| Compound | System | Functional | Remark | Result |
|---|---|---|---|---|
| reaction of gaseous MoF₅ with 13/4 SiH₃N(CH₃)₂(g) to give solid MoSi₂, 5/4 SiF₄(g), 13/4 CH₃NCH₂(g) and 13/2 H₂(g) | - | rev-vdW-DF2 | this method missed its lab check, putting depositions too far uphill | reaction energy (electronic) -2.80 eV; Δ_rG at 200 °C, p_i = 1 bar for every gas -7.07 eV; Δ_rG at 300 °C, p_i = 1 bar for every gas -7.80 eV; Δ_rG at 400 °C, p_i = 1 bar for every gas -8.55 eV |
| fragmentation of gaseous HOCH₂CH₂OH into CH₂CH₂OH and OH⁻ upon electron capture | parent molecule: ethylene glycol | PBE0-D3(BJ)//ωB97X-D3(BJ) | not checked against measurements | 0 K thermochemical limit for the reaction 2.34 eV |